Simulation summary

| Compound | Symmetry | Method | Formation energy [eV atom⁻¹] |
|---|---|---|---|
| SrWS4 | I41/a | HSE06 | -1.03 |
| InHgF3 | Pm-3m | LDA | -1.54 |